Computed values

According to LAK ΔSCF on r2SCAN geometries, an O atom (neighbours Zn at 1.84 Å (which has 4 O), Zn at 1.84 Å (4 O), In at 2.11 Å (4 O); H at 2.26 Å; 2.26 Å from the defect) at an O vacancy holding one H (charge -1; as H on metal; the missing O was bonded to 1 In and 3 Zn; nearest metals In at 1.4 Å, Zn at 1.8 Å, Zn at 2.1 Å, Zn at 2.7 Å and Zn at 3.3 Å) in indium zinc oxide (amorphous, 1 In per 3 Zn) (remark: not checked against measurements; a learned potential made the glass; it may ionize in a larger cell; metals trap two of the electrons, and in HSE06 such forms are almost never as stable as charge +1; without the cell's charged background, about 0.2 eV higher per unit of positive charge) has a core-level O 1s binding-energy shift (relative to its element's mean in the defect-free film) of -1.21 eV.
According to LAK ΔSCF on r2SCAN geometries, an O atom (neighbours Zn at 2.07 Å (which has 4 O), In at 2.12 Å (6 O), In at 2.15 Å (6 O), In at 2.17 Å (5 O)) in amorphous InGaZnO4 quenched at 270 K/ps (undefected host, quenched structure no. 5) (remark: not checked against measurements; a learned potential made the glass) has a core-level O 1s binding-energy shift (relative to its element's mean in the defect-free film) of 0.01 eV.
According to PBEsol ΔSCF on r2SCAN geometries, an O atom (bonded to 3 Hf at 1.95 to 2.19 Å; 2.3 Å from the defect's centre; 3.9 Å into the amorphous HfO2 from the electrode's outer plane) at interstitial O (1.7 Å into the amorphous HfO2 from the electrode's outer plane) in a stack of TiN(001)/a-HfO2/TiN(001) stack (remark: atoms' shifts narrowly missed their lab check; one small model of the interface; the stack has a lower, rebuilt form; includes a wider rearrangement of the stack; atoms move off their sites; the shift's zero is unsure by a few tenths of an eV) has a core-level O 1s binding-energy shift (relative to the mean line 3 to 5.5 Å from the metal in the amorphous HfO2 without the defect) of -0.61 eV, an initial-state part of the O 1s shift (relative to the mean line 3 to 5.5 Å from the metal in the amorphous HfO2 without the defect) of -0.72 eV and a final-state (screening) part of the O 1s shift (relative to the mean line 3 to 5.5 Å from the metal in the amorphous HfO2 without the defect) of 0.11 eV.
At the HSE06 ΔSCF on r2SCAN geometries level, an O atom (neighbours Zn at 1.98 Å (which has 5 O), Zn at 2.06 Å (4 O), In at 2.13 Å (5 O), In at 2.17 Å (6 O)) in amorphous In-Ga-Zn-O (In:Ga:Zn = 5:1:3) (undefected host, quenched structure no. 1) (remark: not checked against measurements; a learned potential made the glass) shows a core-level O 1s binding-energy shift (relative to its element's mean in the defect-free film) of 0.43 eV.
At the PBEsol ΔSCF on HSE06 geometries level, an O atom (bonded to 1 Si at 1.69 Å, 1 Zr at 2.20 Å and 1 Hf at 2.48 Å; 2.0 Å from the defect's centre; 0.1 Å into the amorphous SiO2 from the interface) at an O vacancy (charge +2; 1.8 Å into the orthorhombic Hf0.5Zr0.5O2 from the interface) in a stack of o-Hf0.5Zr0.5O2(100) on a-SiO2 (remark: atoms' shifts narrowly missed their lab check; one small model of the interface; the alloy is an ordered stand-in) shows a core-level O 1s binding-energy shift (relative to the same atom without the defect) of 1.27 eV, an initial-state part of the O 1s shift (relative to the same atom without the defect) of 1.51 eV and a final-state (screening) part of the O 1s shift (relative to the same atom without the defect) of -0.24 eV.
According to PBEsol ΔSCF on HSE06 geometries, an O atom (bonded to 3 Al at 1.76 to 1.84 Å; 2.2 Å from the defect's centre; 3.6 Å into the amorphous Al2O3 from the interface) at an O vacancy (charge 0; 5.1 Å into the amorphous Al2O3 from the interface) in a stack of amorphous Al2O3 on amorphous InGaZn4O7 (remark: atoms' shifts narrowly missed their lab check; one small model of the interface; includes this model's interface dipole) has a core-level O 1s binding-energy shift (relative to the mean line inside the amorphous InGaZn4O7 without the defect) of 0.72 eV, an initial-state part of the O 1s shift (relative to the mean line inside the amorphous InGaZn4O7 without the defect) of -0.32 eV and a final-state (screening) part of the O 1s shift (relative to the mean line inside the amorphous InGaZn4O7 without the defect) of 1.04 eV.
According to RPBE ΔSCF on r2SCAN+rVV10 geometries, an O atom (in C4CoO4; bonded to C, and to Si of the surface) of reacted Co2(CO)8 (split into 2 × C4CoO4 (on Co and Si)) on bare CoSi2(111) slab whose topmost trilayer is Si–Co–Si (surface coverage 0.91 nm⁻²) (remark: not checked against measurements; other products may be lower) has a core-level O 1s binding-energy shift (relative to O bonded to C in gaseous Co2(CO)8, the mean over its unlike such atoms, after adding the adsorbate-free surface's work function) of -2.36 eV.
According to HSE06 ΔSCF on r2SCAN geometries, the Si_Zr-O_i associate in monoclinic zirconia [P21/c] (charge -2, on the O site with 3 Zr at 2.05 to 2.16 Å, atom: O with 3 Zr at 2.05 to 2.34 Å and 4 O at 2.44 to 2.65 Å, part of the defect) (remark: such values missed their lab check) has a core-level O 1s binding-energy shift (relative to the mean over O's sites in the perfect crystal) of -1.22 eV.
According to PBEsol ΔSCF on r2SCAN geometries, C_O in alpha-quartz silica [P3221] (charge -2, atom: O with 1 Si at 1.54 Å, 1.9 Å from the defect) (remark: such values missed their lab check) has a core-level O 1s binding-energy shift (relative to the perfect crystal) of -5.53 eV.
At the LAK ΔSCF on r2SCAN geometries level, an O atom (neighbours Ga at 1.79 Å (which has 4 O), Zn at 1.93 Å (4 O), Zn at 1.94 Å (4 O); 3.59 Å from the defect) at an O vacancy (charge +2; the missing O was bonded to 1 In, 1 Ga and 2 Zn; nearest metals Ga at 2.0 Å, Zn at 2.1 Å, Zn at 2.6 Å, In at 2.7 Å and Zn at 3.2 Å) in amorphous In-Ga-Zn-O (In:Ga:Zn = 1:1:4) (remark: not checked against measurements; a learned potential made the glass; includes a lasting rearrangement of the glass; without the cell's charged background, about 0.2 eV higher per unit of positive charge) shows a core-level O 1s binding-energy shift (relative to its element's mean in the defect-free film) of 0.06 eV.
According to HSE06 ΔSCF on r2SCAN geometries, an O atom (of a hydroxyl; neighbours In at 2.07 Å (which has 5 O), In at 2.16 Å (6 O); H at 0.999 Å; 1.0 Å from the defect) at interstitial H (charge +1; as a hydroxyl; nearest metals In at 2.7 Å, In at 2.8 Å, In at 2.9 Å, In at 3.0 Å and In at 3.1 Å) in amorphous In-Ga-Zn-O (In:Ga:Zn = 4:1:1) (remark: a learned potential made the glass; includes a lasting rearrangement of the glass; without the cell's charged background, about 0.2 eV higher per unit of positive charge) has a core-level O 1s binding-energy shift (relative to its element's mean in the defect-free film) of 1.42 eV.
According to LAK ΔSCF on r2SCAN geometries, an O atom (neighbours Zn at 1.99 Å (which has 3 O), In at 2.07 Å (6 O), In at 2.19 Å (6 O), In at 2.47 Å (7 O); 2.87 Å from the defect) at interstitial H (charge -1; as H on metal; nearest metals Zn at 1.6 Å, Zn at 1.7 Å, In at 2.6 Å, In at 2.7 Å and In at 3.5 Å) in amorphous In-Ga-Zn-O (In:Ga:Zn = 3:1:1) (remark: not checked against measurements; a learned potential made the glass; usually not the lowest form at this charge; includes a lasting rearrangement of the glass; without the cell's charged background, about 0.2 eV higher per unit of positive charge) has a core-level O 1s binding-energy shift (relative to its element's mean in the defect-free film) of -0.60 eV.
At the LAK ΔSCF on r2SCAN geometries level, an O atom (neighbours Zn at 1.92 Å (which has 4 O), In at 2.15 Å (5 O), In at 2.39 Å (6 O), In at 2.41 Å (6 O)) in indium zinc oxide (amorphous, 1 In per 1 Zn) (undefected host, quenched structure no. 4) (remark: not checked against measurements; a learned potential made the glass) shows a core-level O 1s binding-energy shift (relative to its element's mean in the defect-free film) of -0.36 eV.
According to PBEsol ΔSCF on r2SCAN+rVV10 geometries, an O atom (bonded to H and C, and to Ru of the surface; donating an H bond to O) of intact adsorbed iPrOH on (2×2)-O/Ru(0001) (0.25 ML, hcp hollow) (surface coverage 0.99 nm⁻²) (remark: not checked against measurements) has a core-level O 1s binding-energy shift (relative to O bonded to H and C in gaseous iPrOH, after adding the adsorbate-free surface's work function) of -0.30 eV.
According to RPBE ΔSCF on r2SCAN+rVV10 geometries, an O atom (bonded to 3 Al of the surface; one of 3 alike) of reacted O3 (split into 3 × O (on Al)) on bare Al(111) slab (surface coverage 0.91 nm⁻²) (remark: not checked against measurements; other products may be lower) has a core-level O 1s binding-energy shift (relative to O bonded to O in gaseous O3, after adding the adsorbate-free surface's work function) of -6.57 eV.
At the r2SCAN ΔSCF on HSE06 geometries level, an O atom (bonded to 4 Zr at 2.14 to 2.34 Å; 2.2 Å into the amorphous ZrO2 from the interface) in a stack of amorphous SiO2 with an amorphous ZrO2 overlayer (remark: atoms' shifts narrowly missed their lab check; one small model of the interface) shows a core-level O 1s binding-energy shift (relative to the mean line inside the amorphous ZrO2) of -0.06 eV.
According to LAK ΔSCF on r2SCAN geometries, a random atom in indium zinc oxide (amorphous, 2 In per 1 Zn) (without defects) (remark: not checked against measurements; a learned potential made the glass) has a core-level O 1s binding-energy shift (relative to its element's mean in the defect-free film, highest of 16 sites) of 0.39 eV, a scatter (1σ) of the core-level O 1s binding-energy shift (over 16 sites) of 0.26 eV, a core-level O 1s binding-energy shift (relative to its element's mean in the defect-free film, mean over the 3 sites where it's bonded to 2 In and 2 Zn) of -0.16 eV, a core-level O 1s binding-energy shift (relative to its element's mean in the defect-free film, mean over the 3 sites where it's bonded to 3 In and 1 Zn) of 0.18 eV, a core-level O 1s binding-energy shift (relative to its element's mean in the defect-free film, mean over the 4 sites where it's bonded to 4 In) of 0.16 eV and a core-level O 1s binding-energy shift (relative to its element's mean in the defect-free film, mean over the 3 sites where it's bonded to 1 In and 3 Zn) of -0.05 eV.
According to r2SCAN ΔSCF, an O atom (neighbours Zn at 1.91 Å (which has 4 O), Zn at 1.92 Å (4 O), Zn at 2.02 Å (4 O), Zn at 2.16 Å (4 O); 2.51 Å from the defect) at an O vacancy holding two H (charge 0; as two H on metals; the missing O was bonded to 1 Ga and 3 Zn; nearest metals Ga at 1.9 Å, Zn at 2.0 Å, Zn at 2.0 Å, Zn at 2.3 Å and Ga at 3.4 Å) in amorphous In-Ga-Zn-O (In:Ga:Zn = 1:3:6) (remark: not checked against measurements; a learned potential made the glass) has a core-level O 1s binding-energy shift (relative to its element's mean in the defect-free film) of -0.58 eV.
According to PBEsol ΔSCF on r2SCAN geometries, the Cu_Zn-Si_Zn associate in wurtzite zinc oxide [P63mc] (charge +1, atom: O with 1 Si at 1.63 Å and 2 Zn at 2.03 to 2.04 Å, 1.6 Å from the defect) (remark: such values missed their lab check) has a core-level O 1s binding-energy shift (relative to the perfect crystal) of 1.07 eV.
At the HSE06 ΔSCF level, an O atom (bonded to 2 Si at 1.62 to 1.65 Å with an angle of 134°; 3.0 Å from the defect's centre; 1.4 Å into the amorphous SiO2 from the interface) at a Si dangling bond (backed by two Si and one Ge, a centre of the Pb family) with B in place of the Si (charge 0; 1.2 Å into the Si0.5Ge0.5 from the interface) in a stack of film of SiO2 on (001) Si0.5Ge0.5 fully strained to Si (remark: atoms' shifts narrowly missed their lab check; one small model of the interface; the alloy is an ordered stand-in) shows a core-level O 1s binding-energy shift (relative to the same atom without the defect) of 0.02 eV.
According to LAK ΔSCF on r2SCAN geometries, an O atom (neighbours Zn at 1.91 Å (which has 4 O), Zn at 1.99 Å (3 O), In at 2.10 Å (6 O), Zn at 2.13 Å (5 O); 2.97 Å from the defect) at interstitial H (charge -1; as H on metal; nearest metals Zn at 1.6 Å, Zn at 1.7 Å, Ga at 2.8 Å, Zn at 3.3 Å and Ga at 3.3 Å) in amorphous In-Ga-Zn-O (In:Ga:Zn = 2:1:2) (remark: not checked against measurements; a learned potential made the glass; usually not the lowest form at this charge; without the cell's charged background, about 0.2 eV higher per unit of positive charge) has a core-level O 1s binding-energy shift (relative to its element's mean in the defect-free film) of 0.08 eV.
According to r2SCAN ΔSCF, a vacancy of O next to interstitial H in α-Al2O3 [R-3c] (charge -3, atom: O with 3 Al at 1.75 to 1.84 Å, 2.9 Å from the defect) (remark: such values missed their lab check) has a core-level O 1s binding-energy shift (relative to the perfect crystal) of -2.42 eV, an initial-state part of the O 1s shift (relative to the perfect crystal) of -2.21 eV and a final-state (screening) part of the O 1s shift (relative to the perfect crystal) of -0.21 eV.
At the r2SCAN ΔSCF on r2SCAN+rVV10 geometries level, an O atom (bonded to 4 Cu of the surface) of reacted O3 (split into O (on Cu) and O2 (on Cu)) on bare Cu(100) (coverage 0.99 per nm²) (remark: not checked against measurements; other products may be lower) shows a core-level O 1s binding-energy shift (relative to O bonded to O in gaseous O3, after adding the adsorbate-free surface's work function) of -8.18 eV, an initial-state part of the O 1s shift (relative to O bonded to O in gaseous O3, after adding the adsorbate-free surface's work function) of -3.04 eV and a final-state (screening) part of the O 1s shift (relative to O bonded to O in gaseous O3, after adding the adsorbate-free surface's work function) of -5.14 eV.
At the HSE06 ΔSCF level, an O atom (bonded to 5 Hf at 2.11 to 2.82 Å; 3.6 Å into the amorphous HfO2 from the SiO2/HfO2 interface nearest the channel's lower face) in a stack of HfO2/SiO2 on Si(001) (model 2) (remark: atoms' shifts narrowly missed their lab check; one small model of the interface; includes this model's interface dipole) shows a core-level O 1s binding-energy shift (relative to the mean line inside the amorphous SiO2 on the channel's upper face) of -2.35 eV.
At the r2SCAN ΔSCF on r2SCAN+rVV10 geometries level, an O atom (in CH3O3S; bonded to S, and to La of the surface; accepting an H bond from O) of the adsorbed product of the step OH* + MeSO3H → O3SMe* + H2O on hydroxylated hexagonal La2O3(0001) with a surface OH concentration of 10.0 × 10¹⁴ cm⁻² (surface coverage 0.83 nm⁻²) (remark: its lab check passed, but had no case like this; one of several forms of this termination; the surface is metastable, as it has a lower form; the substrate's O line converged slowly; the product may have lower forms; a little less sure, as it converged slowly) shows a core-level O 1s binding-energy shift (relative to the substrate's own line) of 4.05 eV and a final-state (screening) part of the O 1s shift (relative to the substrate's own line) of 1.62 eV.
At the LAK ΔSCF on r2SCAN geometries level, an O atom (neighbours Ga at 1.84 Å (which has 5 O), In at 2.07 Å (4 O), In at 2.15 Å (6 O); 3.86 Å from the defect) at interstitial H (charge -1; as H on metal; nearest metals Zn at 1.7 Å, In at 1.9 Å, In at 2.8 Å, Zn at 3.0 Å and Zn at 3.2 Å) in amorphous In-Ga-Zn oxide (In:Ga:Zn = 3:1:2) (remark: not checked against measurements; a learned potential made the glass; usually not the lowest form at this charge; includes a lasting rearrangement of the glass; without the cell's charged background, about 0.2 eV higher per unit of positive charge) shows a core-level O 1s binding-energy shift (relative to its element's mean in the defect-free film) of -0.04 eV.
At the PBEsol ΔSCF on HSE06 geometries level, an O atom (bonded to 1 H at 0.97 Å and 2 Hf at 2.23 to 2.25 Å; bonded to the added H; at the interface) at interstitial H (charge +1; 0.4 Å into the amorphous HfO2 from the interface) in a stack of amorphous InGaZnO4 with an amorphous HfO2 overlayer (remark: atoms' shifts narrowly missed their lab check; one small model of the interface; includes a wider rearrangement of the stack) shows a core-level O 1s binding-energy shift (relative to the same atom without the defect) of 1.39 eV, an initial-state part of the O 1s shift (relative to the same atom without the defect) of 0.71 eV and a final-state (screening) part of the O 1s shift (relative to the same atom without the defect) of 0.68 eV.
According to r2SCAN ΔSCF, an O atom (bonded to 1 Al at 1.89 Å, 1 W at 2.01 Å and 1 Hf at 2.09 Å; bonded to the added Al; 2.0 Å into the monoclinic HfO2(010) from the electrode's outer plane) at Al on Hf's site (3.0 Å into the monoclinic HfO2(010) from the electrode's outer plane) in a stack of W(110)/m-HfO2(010)/W(110) stack with 5.6 extra O atoms per nm² (remark: atoms' shifts narrowly missed their lab check; one small model of the interface) has a core-level O 1s binding-energy shift (relative to the same atom without the defect) of -0.29 eV.
According to r2SCAN ΔSCF on HSE06 geometries, an O atom (bonded to 1 H at 0.96 Å and 2 Hf at 2.09 to 2.11 Å; bonded to the added H; 0.3 Å into the monoclinic HfO2 from the interface) at interstitial H (charge +1; 0.4 Å into the amorphous SiO2 from the interface) in a stack of monoclinic HfO2(001) on amorphous SiO2 (remark: atoms' shifts narrowly missed their lab check; one small model of the interface) has a core-level O 1s binding-energy shift (relative to the same atom without the defect) of 2.84 eV.
According to HSE06 ΔSCF on r2SCAN geometries, an O atom (neighbours Ga at 1.92 Å (which has 5 O), Ga at 1.96 Å (3 O), Ga at 2.03 Å (5 O), Ga at 2.10 Å (5 O); 3.53 Å from the defect) at an O vacancy (charge 0; the missing O was bonded to 3 Ga; nearest metals Ga at 1.2 Å, Ga at 1.9 Å, Ga at 2.5 Å, Ga at 3.3 Å and Ga at 3.4 Å) in amorphous Ga2O3 (remark: not checked against measurements; a learned potential made the glass; includes a lasting rearrangement of the glass) has a core-level O 1s binding-energy shift (relative to its element's mean in the defect-free film) of -0.01 eV.
At the PBEsol ΔSCF on r2SCAN+rVV10 geometries level, an O atom (in C2HF3O2; bonded to C, and to Si of the surface) of reacted CF3COOH (inserted into a surface Si-Si bond) on Si(100)-(2×1), with one H on each dimer atom (coverage 0.85 per nm²) (remark: not checked against measurements; other products may be lower) shows a core-level O 1s binding-energy shift (relative to O bonded to C in gaseous CF3COOH) of -2.68 eV.
At the HSE06 ΔSCF level, an O atom (bonded to 2 Si at 1.58 to 1.75 Å with an angle of 155°; 2.3 Å from the defect's centre; 1.6 Å into the amorphous SiO2 from the interface at the C face (000-1) of 4H-SiC) at interstitial H (charge -1; 1.7 Å into the amorphous SiO2 from the interface at the C face (000-1) of 4H-SiC) in a stack of SiO2/4H-SiC (polar faces) (remark: atoms' shifts narrowly missed their lab check; one small model of the interface; atoms move off their sites) shows a core-level O 1s binding-energy shift (relative to the same atom without the defect) of -1.80 eV.